{"formula": "Ti4InGeN2", "sg": "P-6m2", "xc": "HISS", "computed bandgap [eV]": 0.00}
{"formula": "MoNb5N6", "sg": "P-62m", "xc": "HSEsol", "computed bandgap [eV]": 0.00}
{"formula": "VAu3Se4", "sg": "No. 215", "case": "(110) plane strained biaxially by -0.75%", "xc": "LDA", "remark": "doubtful: the gap is so narrow that the bands may be crossed or inverted", "computed bandgap [eV]": 0.14}
{"formula": "NiRhY2", "sg": "No. 123", "xc": "MS-PBEl", "computed bandgap [eV]": 0.00}